{"formula": "Cu1 O2 Pd1", "sg": "Pmna, no. 53", "case": "start: r²SCAN", "xc": "DFT (r2SCAN)", "E_g (r2SCAN starting point of G0W0) [eV]": 0.90}
{"formula": "TiVO3", "sg": "R3c", "case": "start: r²SCAN", "xc": "DFT (r2SCAN)", "E_g (r2SCAN starting point of G0W0) [eV]": 0.56}
{"formula": "Ca3 Co1 N3", "sg": "P63/m, no. 176", "case": "start: r²SCAN", "xc": "DFT (r2SCAN)", "E_g (r2SCAN starting point of G0W0) [eV]": 0.91}
{"formula": "Mg3 O4 V1", "sg": "P2/c, no. 13", "case": "start: r²SCAN", "xc": "DFT (r2SCAN)", "E_g (r2SCAN starting point of G0W0) [eV]": 2.17}